When Ta2AlC MAX phase is calculated with r²SCAN+SOC + Boltzmann transport (remark: the same calculation in r2SCAN missed its lab check), the electron mean free path in the a direction at 295 K, as the ρλ product over the electron-phonon resistivity is 8.54 nm, the c-axis electron mean free path at 295 K, ρλ/ρ_ph is 6.40 nm, the λ_e along a (current-weighted, T = 295 K) is 9.67 nm and the current-weighted electron mean free path along the c axis at 295 K is 7.38 nm.
When LuNi4B (P6/mmm, #191) is calculated with r²SCAN+SOC + Boltzmann transport (remark: the same calculation in r2SCAN missed its lab check), the electron mean free path in the a direction at 295 K, as the ρλ product over the electron-phonon resistivity is 8.34 nm, the c-axis electron mean free path at 295 K, ρλ/ρ_ph is 8.73 nm, the λ_e along a (current-weighted, T = 295 K) is 9.88 nm and the current-weighted electron mean free path along the c axis at 295 K is 9.51 nm.
We ran RPBE + Boltzmann transport on CaNi2Ge2 (I4/mmm, #139) (remark: the same calculation in r2SCAN missed its lab check) and found that its electron mean free path in the a direction at 295 K, as the ρλ product over the electron-phonon resistivity is 4.36 nm, its c-axis electron mean free path at 295 K, ρλ/ρ_ph is 6.38 nm, its λ_e along a (current-weighted, T = 295 K) is 4.86 nm and its current-weighted electron mean free path along the c axis at 295 K is 6.77 nm.
We ran PBEsol + Boltzmann transport on Au and found that its EMFP at 295 K (ρλ product / phonon-limited resistivity) is 35.6 nm and its current-weighted average mean free path of electrons at 295 K is 36.8 nm.
We ran RPBE + Boltzmann transport on YRh2Si2 (I4/mmm) (remark: the same calculation in r2SCAN missed its lab check) and found that its electron mean free path in the a direction at 295 K, as the ρλ product over the electron-phonon resistivity is 6.83 nm, its c-axis electron mean free path at 295 K, ρλ/ρ_ph is 8.63 nm, its λ_e along a (current-weighted, T = 295 K) is 8.43 nm and its current-weighted electron mean free path along the c axis at 295 K is 9.34 nm.
When L12 MgAg3 (Pm-3m, #221) is calculated with RPBE + Boltzmann transport (remark: the same calculation in r2SCAN missed its lab check), the EMFP at 295 K (ρλ product / phonon-limited resistivity) is 27.3 nm and the current-weighted average mean free path of electrons at 295 K is 27.9 nm.
When CsCl-type ScAl is calculated with RPBE + Boltzmann transport (remark: the same calculation in r2SCAN missed its lab check), the EMFP at 295 K (ρλ product / phonon-limited resistivity) is 11.6 nm and the current-weighted average mean free path of electrons at 295 K is 12.0 nm.
We ran r²SCAN+SOC + Boltzmann transport on PdBi (P63/mmc) (remark: the same calculation in r2SCAN missed its lab check) and found that its electron mean free path in the a direction at 295 K, as the ρλ product over the electron-phonon resistivity is 8.73 nm, its c-axis electron mean free path at 295 K, ρλ/ρ_ph is 8.39 nm, its λ_e along a (current-weighted, T = 295 K) is 9.39 nm and its current-weighted electron mean free path along the c axis at 295 K is 9.78 nm.